Bi₂Ba₅OTe in P4/mmm was studied in HSE06, where its calculated band gap equals 1.00 eV.
Within r2SCANh, cadmium orthostannate in C2/m is found to have a calculated band gap of 1.71 eV.
NiRuTi₂As₂ in I-42d was studied in HSE12s, where its calculated band gap equals 0.72 eV.
Within LDA, CrB-type manganese monoboride (+2% biaxial strain in the (001) plane) is found to have a calculated band gap of 0.00 eV. In the lab, unstrained MnB (Pnma) shows a band gap of 0 eV (a metal, no gap).